DFT results

Q: What does r²SCAN+D3(BJ) give for Ga1 In3 Se3 Te1 in Pm, No. 6?
A: The one-third of the trace of the high-frequency dielectric tensor is 10.70 and the orientationally averaged refractive index in the long-wavelength limit is 3.271.

Task: estimate the r²SCAN+D3(BJ)-ATM result for Au2 Ba1 O3 Se1 Si1 in P1, No. 1.
Answer: one-third of the trace of the high-frequency dielectric tensor 5.394 and orientationally averaged refractive index in the long-wavelength limit 2.322

Q: What does EV93 give for FrCs2ScF6 in I4/m?
A: The one-third of the trace of the high-frequency dielectric tensor is 2.283, the orientationally averaged refractive index in the long-wavelength limit is 1.511 and the birefringence n∥ − n⊥ relative to the optic axis is 0.015.

Q: What does DFT-PBEsol give for As2 B3 Sb1 in Imm2, No. 44 (-2.4% equibiaxial strain in (010)) (remark: doubtful)?
A: The one-third of the trace of the high-frequency dielectric tensor is 10.44, the κl,avg (300 K) is 283.5 W/mK, the orientation-averaged phonon thermal conductivity at room temperature for isotopically pure material is 334.8 W/mK and the orientationally averaged refractive index in the long-wavelength limit is 3.231.

Task: estimate the r²SCAN+D3(BJ)-ATM result for Cd2 P3 Sb1 Si2 in C2, No. 5 (remark: doubtful).
Answer: one-third of the trace of the high-frequency dielectric tensor 10.95 and orientationally averaged refractive index in the long-wavelength limit 3.310

Task: estimate the DFT (r2SCAN) result for Sr2Ta2O7 in Cmcm (+3.38% shear strain between [100] and [001]).
Answer: one-third of the trace of the high-frequency dielectric tensor 4.127 and orientationally averaged refractive index in the long-wavelength limit 2.031

Q: What does DFT-PBEsol give for Ag1 As1 Au1 Cs4 P1 in Cm, No. 8 (remark: doubtful)?
A: The one-third of the trace of the high-frequency dielectric tensor is 7.484 and the orientationally averaged refractive index in the long-wavelength limit is 2.736.

Task: estimate the DFT-PBEsol result for Nb1 O4 Sc1 in C2/c, No. 15.
Answer: one-third of the trace of the high-frequency dielectric tensor 5.691 and orientationally averaged refractive index in the long-wavelength limit 2.386

Q: What does DFT-PBEsol give for As2 Ca1 Mg1 Rb2 in P-4m2, No. 115 (in the Rb2CaMgSb2 lattice) (remark: doubtful)?
A: The one-third of the trace of the high-frequency dielectric tensor is 7.053 and the orientationally averaged refractive index in the long-wavelength limit is 2.656.

Q: What does PBEsol+D4 give for Cl2 I1 Li1 in P6_3/mmc, No. 194 (remark: doubtful)?
A: The one-third of the trace of the high-frequency dielectric tensor is 4.204 and the orientationally averaged refractive index in the long-wavelength limit is 2.050.

Q: What does EV93 give for Lu1 O4 V1 in P2/c, No. 13?
A: The one-third of the trace of the high-frequency dielectric tensor is 5.797 and the orientationally averaged refractive index in the long-wavelength limit is 2.408.

Q: What does DFT-PBEsol give for CsKIn2Cl6 in R3?
A: The one-third of the trace of the high-frequency dielectric tensor is 3.784 and the orientationally averaged refractive index in the long-wavelength limit is 1.945.